Simulation summary

PBEsol+D3(BJ) predicts that the (001) surface of AuBe (space group P213) (11.6 Å film) (remark: doubtful: it includes the strain energy of another functional's geometry) has a specific surface energy of 2.30 J/m2.
SevenNet-l3i5 (machine-learned potential) gives the (001) face of orthorhombic MoSi6W2 (space group C222, orthorhombic) (13.2 Å thick) a specific surface energy of 1.36 J/m2.
PBEsol predicts that the (11-20) surface of ScInN2 (space group R-3m) (9.8 Å film) has a specific surface energy of 2.16 J/m2.
r2SCAN+rVV10 gives the (11-20) face of trigonal BGaN2 (space group P3m1, trigonal) (4.3 Å thick) (remark: doubtful: it includes the strain energy of another functional's geometry) a specific surface energy of 1.40 J/m2.
PBEsol predicts that the (11-20) face of trigonal C4NbSi3 (space group P3m1, trigonal) (7.8 Å thick) has a specific surface energy of 2.32 J/m2.
Experiment gives Au (Fm-3m) a mean surface energy of 1.41 J/m² (near melting point). MACE-MPA-0 (machine-learned potential) gives the (111) face of fcc Au (12.0 Å thick) a specific surface energy of 0.69 J/m2.
r2SCAN gives the (11-20) face of trigonal AlGaInP3 (space group P3m1, trigonal) (7.9 Å thick) (remark: doubtful: it includes the strain energy of another functional's geometry) a specific surface energy of 0.81 J/m2.
PET-OMAD-S (machine-learned potential) gives the (100) face of epsilon-Au3In (9.4 Å thick) a specific surface energy of 0.81 J/m2.